DFT (r2SCAN) gives a Zn atom (bonded to 4 O; 3.19 Å from the defect) at an O vacancy holding one H (charge +1; as H on metal; the missing O was bonded to 1 In and 3 Zn; nearest metals Zn at 1.7 Å, In at 2.2 Å, Zn at 2.4 Å, Zn at 2.5 Å and In at 3.3 Å) in indium zinc oxide (amorphous, 1 In per 1 Zn) (remark: not checked against measurements; a learned potential made the glass; without the cell's charged background, about 0.2 eV higher per unit of positive charge; with the core hole its sign may differ) an initial-state Zn 1s core-level binding energy shift relative to the Zn average in the defect-free film of -0.02 eV and a Zn 1s BE shift (initial state only, same atom, defective minus pristine) of -0.08 eV.
ωB97M-V//ωB97X-D3(BJ) gives the gas-phase dissociative electron attachment e⁻ + VCl3(NHMe) → VCl3 + NHMe⁻ (remark: not checked against measurements) a thermochemical threshold E_th(0 K) of 2.28 eV.
r2SCAN+rVV10//rev-vdW-DF2 gives the reaction CH2NH* → CH2N* + H* on Al-terminated RuAl(100) (remark: the same calculation in rev-vdW-DF2 missed its lab check) a forward barrier E_a,fwd, referenced to the adsorbed reactant of 1.73 eV and a transition-state energy referenced to the vapor-phase reactant of 0.04 eV.
B3LYP-D4/C-PCM predicts that the first transition state in the aqueous oxidation of the Ge-H bond of GeH(GeH3)F-H (a cluster model of germanium) by H2O2 (3 further explicit waters, etchant at 1 mol/L, multistep oxidation; at this point: Ge-O forms and 2 H transfers) has an interatomic distance r(Ge-H) for the bond to the departing group of 1.538 Å, an unsigned wavenumber of the imaginary mode of 443 cm-1, a bond-forming Ge–O distance of 2.048 Å and a ∠(forming bond, bond to LG) of 95 degrees.
DFT (r2SCAN) predicts that polar orthorhombic (Pca21) Hf0.5Zr0.5O2 ((101) film at +3% biaxial strain, one quasi-random Hf16Zr16O64 cell, single domain, axis 1 the long one and 3 along the polarization as counted from fluorite) (remark: not checked against measurements; functionals disagree widely) has a piezoelectric strain coefficient d33,f of a clamped thin film, normal to the film plane of -2.74 pm/V.
DFT (LDA) gives rutile-phase TiO2 with 1 substitutional Hf on the Ti sublattice per 8-formula-unit supercell ((110) layer, -2% equibiaxial strain, C2/m monodomain, rutile aristotype axes a ≤ b, constant-strain conditions at 0 K) (remark: the same calculation in r2SCAN+rVV10 missed its lab check; a very soft mode makes the permittivity uncertain normal to the film; for one orientation of the dopants; undoped rutile TiO2 comes out much too soft) an average static dielectric constant of 164, a static relative permittivity along the film normal of 327, a static relative permittivity along the a axis of 198, a static κ along the b axis of 198 and an ε_c(0) of 97.5.
B2GP-PLYP-D3(BJ)//ωB97X-D3(BJ) gives the gas-phase dissociative ionization e⁻ + InH3(NMe3) → InH2(NMe3) + H⁺ + 2 e⁻ (remark: not checked against measurements) a thermochemical threshold E_th(0 K) of 16.69 eV.
r2SCAN+rVV10 predicts that the reaction N-H* + HfCl4 → N-HfCl3* + HCl (first ligand exchange) on amorphous Si3N4 with 4.3 NH2 and 4.3 NH per nm² (1.16 nm² surface cell) (remark: not checked against measurements; one patch of a glass that a learned potential made) has an adsorption energy before reaction (negative if bound) of -2.07 eV.